DFT results

NH3 adsorbed on ethylbenzene-precovered Ru(10-15) (1.8 PhEt/nm²), 1.69 nm² cell, PhEt: ethylbenzene / optB88-vdW//rev-vdW-DF2 (remark: the same calculation in rev-vdW-DF2 missed its lab check on clean surfaces) / energy of adsorption (negative = exothermic): -0.95 eV